According to r²SCAN, W3B2 (tungsten boride) in P4/mbm, tetragonal has an incompressibility of 350 GPa.
According to PBEsol, Y2Hf2N3 (yttrium hafnium nitride) in R-3m, rhombohedral has an incompressibility of 179 GPa.
According to r²SCAN, W5Al intermetallic in Cmmm, orthorhombic has an incompressibility of 272 GPa.
At the PBEsol level, B2 Ir5 Mg2 Si1 in P4/mbm, tetragonal shows an incompressibility of 258 GPa.